Simulation summary

chromium titanium hafnium nitride (CrTiHfN3) (space group P3m1, #156) by MACE-MPA-0 (machine-learned potential) -> elastic stiffness coefficient c44 122.6 GPa, Poisson's ratio from the Hill-averaged bulk and shear moduli 0.296, longitudinal wave velocity of the polycrystalline aggregate 6.640 km s⁻¹, shear sound speed (polycrystalline) 3.573 km s⁻¹, θ_D from the mean sound velocity 555.4 K
In2AsSb (space group P-4m2, #115) by r2SCAN -> elastic stiffness coefficient c44 32.32 GPa, Poisson's ratio from the Hill-averaged bulk and shear moduli 0.285, estimated Vickers hardness (empirical correlation) 3.755 GPa, longitudinal wave velocity of the polycrystalline aggregate 3.856 km s⁻¹, shear sound speed (polycrystalline) 2.113 km s⁻¹, θ_D from the mean sound velocity 221.4 K